Simulation summary

melt-quenched amorphous InGaZnO₄ (quench rate 3 K/ps), O atom (of a hydroxyl; neighbours Ga at 1.87 Å (which has 4 O), Zn at 2.00 Å (4 O); H at 0.989 Å; 0.99 Å from the defect) at interstitial H (charge +1; as a hydroxyl; nearest metals Ga at 2.3 Å, Zn at 2.4 Å, Zn at 2.5 Å, Ga at 2.6 Å and Zn at 3.2 Å) | r2SCAN with half a core hole (remark: such values missed their lab check; a learned potential made the glass) | shift of the onset of the O K-edge absorption (relative to the same atom without the defect): 1.54 eV | shift of the centroid of the O K-edge absorption (relative to the same atom without the defect): 1.51 eV
amorphous Ga2O3, O atom (neighbours Ga at 1.86 Å (which has 5 O), Ga at 1.89 Å (4 O), Ga at 1.91 Å (5 O); 2.31 Å from the defect) at an O vacancy (charge +2; the missing O was bonded to 4 Ga; nearest metals Ga at 1.9 Å, Ga at 2.1 Å, Ga at 2.4 Å, Ga at 2.6 Å and Ga at 3.1 Å) | LAK with a full core hole on r2SCAN geometries (remark: such values missed their lab check; a learned potential made the glass) | shift of the onset of the O K-edge absorption (relative to the same atom without the defect): 0.36 eV | shift of the centroid of the O K-edge absorption (relative to the same atom without the defect): 0.29 eV
amorphous In-Ga-Zn oxide (In:Ga:Zn = 5:1:6), O atom (neighbours Zn at 1.91 Å (which has 4 O), In at 2.15 Å (5 O), In at 2.35 Å (6 O), In at 2.43 Å (6 O); 2.79 Å from the defect) at an O vacancy (charge +2; the missing O was bonded to 2 In and 2 Zn; nearest metals Zn at 1.9 Å, In at 2.2 Å, In at 2.3 Å, Zn at 2.6 Å and Ga at 3.2 Å) | LAK with a full core hole on r2SCAN geometries (remark: such values missed their lab check; a learned potential made the glass) | shift of the onset of the O K-edge absorption (relative to the same atom without the defect): -0.50 eV | shift of the centroid of the O K-edge absorption (relative to the same atom without the defect): -0.13 eV
In-Ga-Zn oxide (amorphous, 4:2:3 metal atomic ratio), O atom (neighbours Zn at 2.02 Å (which has 5 O), In at 2.09 Å (4 O), In at 2.32 Å (5 O), In at 2.33 Å (5 O); 2.53 Å from the defect) at an O vacancy (charge +2; the missing O was bonded to 1 In, 1 Ga and 1 Zn; nearest metals Zn at 2.1 Å, Ga at 2.4 Å, In at 2.5 Å, In at 3.0 Å and Zn at 3.0 Å) | LAK with a full core hole on r2SCAN geometries (remark: such values missed their lab check; a learned potential made the glass) | shift of the onset of the O K-edge absorption (relative to the same atom without the defect): -1.04 eV | shift of the centroid of the O K-edge absorption (relative to the same atom without the defect): -0.21 eV
non-crystalline In-Ga oxide of metal composition In:Ga = 3:1, O atom (neighbours Ga at 1.83 Å (which has 4 O), Ga at 1.87 Å (4 O), In at 2.27 Å (6 O); 2.13 Å from the defect) at an O vacancy (charge +2; the missing O was bonded to 1 In and 2 Ga; nearest metals Ga at 2.0 Å, Ga at 2.1 Å, In at 2.2 Å, Ga at 3.2 Å and In at 3.2 Å) | r2SCAN with a full core hole (remark: such values missed their lab check; a learned potential made the glass) | shift of the onset of the O K-edge absorption (relative to the same atom without the defect): 0.13 eV | shift of the centroid of the O K-edge absorption (relative to the same atom without the defect): 0.08 eV
amorphous In-Ga-Zn oxide (In:Ga:Zn = 10:1:1), O atom (of a hydroxyl; neighbours In at 2.24 Å (which has 5 O), In at 2.29 Å (6 O), In at 2.34 Å (6 O); H at 0.974 Å; 0.97 Å from the defect) at interstitial H (charge +1; as a hydroxyl; nearest metals In at 2.6 Å, In at 2.7 Å, In at 2.8 Å, Ga at 3.0 Å and In at 3.2 Å) | r2SCAN with half a core hole (remark: such values missed their lab check; a learned potential made the glass) | shift of the onset of the O K-edge absorption (relative to the same atom without the defect): 2.59 eV | shift of the centroid of the O K-edge absorption (relative to the same atom without the defect): 1.42 eV
In-Ga-Zn oxide (amorphous, 3:1:1 metal atomic ratio), O atom (of a hydroxyl; neighbours In at 2.13 Å (which has 6 O), In at 2.18 Å (6 O), In at 2.25 Å (6 O); H at 0.975 Å; 0.98 Å from the defect) at interstitial H (charge +1; as a hydroxyl; nearest metals In at 2.4 Å, In at 2.5 Å, In at 2.6 Å, Ga at 3.1 Å and In at 3.1 Å) | LAK with a full core hole on r2SCAN geometries (remark: such values missed their lab check; a learned potential made the glass) | shift of the onset of the O K-edge absorption (relative to the same atom without the defect): 2.47 eV | shift of the centroid of the O K-edge absorption (relative to the same atom without the defect): 1.07 eV